Q: What does MGGAC give for AgZn₄ [Immm]?
A: The mean density of states in a window of roughly ±0.2 eV centred on E_F is 0.239 states/eV per atom.

Task: estimate the r²SCAN result for a (110)-oriented Ti₂CoCu surface [Fm3̄m] (4.2 Å film).
Answer: mean density of states in a window of roughly ±0.2 eV centred on E_F 1.116 states/eV per atom